crystal, case, theory, remark, result
the aqueous cleavage of the Si-O bond of Si(OH)F2-OSiH3 (a cluster model of SiO2) by HF, "6 further explicit waters, etchant at 1 mol/L, associative path", ωB97M-V/SMD//B3LYP-D4, this method missed its lab check, Δ‡G at 25 °C (greatest increase from the reactants or any preceding local minimum) 35.7 kJ/mol; log10 of the pseudo-first-order Eyring rate constant per bond in s⁻¹ at 25 °C and 1 mol/L etchant 6.5; log10 of the dilute-limit bimolecular TST rate constant per bond in M⁻¹ s⁻¹ at 25 °C 6.5
aqueous-phase Si–C scission by OH⁻ in the SiF3-CH2Si(OH)3 cluster model of SiC or SiCO, "3 additional explicit water molecules, 1 M etchant, associative pathway, not the lowest path found", r2SCAN-D4/SMD//B3LYP-D4, this method missed its lab check, Δ‡G at 25 °C (greatest increase from the reactants or any preceding local minimum) 128.7 kJ/mol
Si-H bond of Si(OH)3-H oxidized by aqueous H2O2 in the presence of F⁻, "microsolvated with 3 more H2O, 1 mol/L etchant, pre-formed etchant complex, alternative route, oxidation in several steps", ωB97M-V/SMD//B3LYP-D4, "this method missed its lab check; probably too high, as this functional overestimates saddles with a long O-O bond", Δ‡G at 25 °C (greatest increase from the reactants or any preceding local minimum) 107.2 kJ/mol
"aqueous Si(OH)2F-OSi(OH)3 + H3PO4 reaction (Si–O cleavage, SiO2 cluster model)", "1 M etchant, 3 more waters treated explicitly, associative channel", r2SCAN-D4/SMD//B3LYP-D4, this method missed its lab check, Δ‡G at 25 °C (greatest increase from the reactants or any preceding local minimum) 54.2 kJ/mol; log10 of the pseudo-first-order Eyring rate constant per bond in s⁻¹ at 25 °C and 1 mol/L etchant 3.3
"aqueous cleavage of the Si-O bond of SiF-O at a corner of the cube Si8O12, whose other corners bear H (a cluster model of SiO2) by HF", "1 M etchant, 3 more waters treated explicitly, associative channel", LC-ωPBE-D3(BJ)/SMD//B3LYP-D4, this method missed its lab check, Δ‡G at 25 °C (greatest increase from the reactants or any preceding local minimum) 65.7 kJ/mol; log10 of the pseudo-first-order Eyring rate constant per bond in s⁻¹ at 25 °C and 1 mol/L etchant 1.3
"aqueous Si(GeH3)(OH)2-GeH3 + HF reaction (Si–Ge cleavage, SiGe cluster model)", "1 M etchant, 6 more waters treated explicitly, associative channel", r2SCAN-D4/SMD//B3LYP-D4, this method missed its lab check; ωB97M-V's barriers for Ge and SiGe are far above those from measured etch rates, Δ‡G at 25 °C (greatest increase from the reactants or any preceding local minimum) 48.5 kJ/mol; log10 of the pseudo-first-order Eyring rate constant per bond in s⁻¹ at 25 °C and 1 mol/L etchant 4.3
splitting of the silicon model compound Si(SiH3)(OH)2-SiH3 at the Si-Si bond by HF in water, "1 M etchant, 6 more waters treated explicitly, associative channel", LC-ωPBE-D3(BJ)/SMD//B3LYP-D4, "this method missed its lab check; rough, as its top isn't a saddle", Δ‡G at 25 °C (greatest increase from the reactants or any preceding local minimum) 88.5 kJ/mol; log10 of the pseudo-first-order Eyring rate constant per bond in s⁻¹ at 25 °C and 1 mol/L etchant -2.7
H2O2-induced oxidation in water of the Si–Ge linkage in a SiH2(GeH3)–GeH3 cluster representing SiGe, "explicit solvation by 2 extra waters, 1 molar etchant, oxidation in more than one elementary step", r2SCAN-D4/SMD//B3LYP-D4, this method missed its lab check; ωB97M-V's barriers for Ge and SiGe are far above those from measured etch rates, Δ‡G at 25 °C (greatest increase from the reactants or any preceding local minimum) 101.8 kJ/mol; log10 of the pseudo-first-order Eyring rate constant per bond in s⁻¹ at 25 °C and 1 mol/L etchant -5.0
the aqueous cleavage of the Si-O bond of Si(NH2)(OH)2-OSiH3 (a cluster model of silicon oxynitride) by HF with HCl, "3 further explicit waters, etchant at 1 mol/L, its parts already together, an alternative to the lowest path found, associative path", r2SCAN-D4/SMD//B3LYP-D4, "this method missed its lab check; rough, as a constrained structure stands in for a saddle", Δ‡G at 25 °C (greatest increase from the reactants or any preceding local minimum) 42.2 kJ/mol
"Sn-O bond cleavage of the Sn(CH3)2(OH)-OSn(OH)2CH3 cluster for a tin-oxo resist, by HF2⁻ anion in aqueous solution", "explicit solvation by 3 further H2O, 1 mol dm⁻³ etchant, mechanism in which the metal first coordinates the new ligand", r2SCAN-D4/SMD//B3LYP-D4, "this method missed its lab check; the metal has fewer neighbors than in many solids, so may react far more easily than its film; the metal may hold too few waters; ωB97M-V's barriers on metals are below measured ones; forms with a further bridge, which can be much lower, were left out", Δ‡G at 25 °C (greatest increase from the reactants or any preceding local minimum) 37.9 kJ/mol; log10 of the pseudo-first-order Eyring rate constant per bond in s⁻¹ at 25 °C and 1 mol/L etchant 6.2
Si-N cleavage reaction in silicon nitride wet etching by aqueous OH⁻ (model cluster SiF3-N(SiH3)2), "1 M etchant, 2 more waters treated explicitly, associative channel", ωB97M-V/C-PCM//B3LYP-D4, this method missed its lab check; ωB97M-V's Si-N barriers are far below those from measured etch rates, Δ‡G at 25 °C (greatest increase from the reactants or any preceding local minimum) 80.9 kJ/mol; log10 of the pseudo-first-order Eyring rate constant per bond in s⁻¹ at 25 °C and 1 mol/L etchant -1.4
"aqueous cleavage of the Si-O bond of SiF-O at a corner of the prism Si6O9, on the edge between its two triangles, whose other corners bear H (a cluster model of SiO2) by water (helped by H3PO4)", "1 M etchant, 3 more waters treated explicitly, associative channel", r2SCAN-D4/SMD//B3LYP-D4, this method missed its lab check, Δ‡G at 25 °C (greatest increase from the reactants or any preceding local minimum) 59.2 kJ/mol; log10 of the pseudo-first-order Eyring rate constant per bond in s⁻¹ at 25 °C and 1 mol/L etchant 2.4